Calculated properties

U3SiN (Pm-3m) by r2SCAN -> cell volume per atom 19.8 Å³/atom
ThRhGe3 (I4mm) by r2SCAN -> ΔHf -0.69 eV per atom